DFT results

## bare Cu(111), O atom (in C8H8O2Ru; bonded to C; one of 2 alike) of reacted tricarbonyl(1,3-cyclohexadiene)ruthenium (split into C8H8O2Ru (on Cu) and CO (on Cu)), coverage 1.14 per nm²
r²SCAN ΔSCF on r²SCAN+rVV10 geometries results
remark: its lab check passed, but had no case like this; other products may be lower
oxygen 1s electron binding energy below the Fermi level after calibration against a single experimental peak: 532.03 eV

## ferroelectric LiTaO3 (R3c), La on Ta's site
r²SCAN with HSE06 band edges results
remark: a further charge may be stable
max. stable charge state q: 4 e
lowest stable charge state q: -2 e

## oxygen-deficient ferroelectric o-phase Hf0.25Zr0.75O2 (Pca2_1), uncompensated, O-site vacancy fraction 1.56%, zero stress, single Zr24Hf8O63 SQS, single domain, axis 1 ∥ long axis, axis 3 ∥ P (fluorite reference)
DFT (r2SCAN) results
remark: not checked against measurements
piezoelectric stress constant e33: -1.60 C/m²
piezoelectric stress constant e31: -1.78 C/m²
piezoelectric stress constant e32: -1.74 C/m²
piezoelectric stress constant e15: -0.27 C/m²
piezoelectric stress constant e24: 0.70 C/m²

## dehydrated a-SiO2 surface carrying free OH groups (1.4 per nm²) alongside strained, exposed Si atoms, O atom (in C2F3O2; bonded to C) of reacted CF3COOH (split into C2F3O2 (on Si) and H (on O)), surface coverage 0.69 nm⁻²
r²SCAN ΔSCF on r²SCAN+rVV10 geometries results
remark: not checked against measurements; one small patch, and a learned potential made the glass; the surface is metastable, as it has a lower form; other products may be lower
O 1s BE shift (reference: O attached to C in CF3COOH vapor): -0.61 eV
O 1s XPS shift due to initial-state effects, relative to C-bound O in CF3COOH vapor: 0.37 eV
O 1s final-state shift (screening part only) vs. C-bonded O in CF3COOH(g): -0.98 eV